| formula | symmetry | functional | remark | ΔE_mix vs. P-6m2 Ba2Zn2GeSn and P-6m2 Ba2Zn2GeSi [meV/atom] |
|---|---|---|---|---|
| Ba6Zn6Ge3SnSi2 | No. 189 | BLYP | doubtful: it includes the strain energy of another functional's geometry | -2.986 |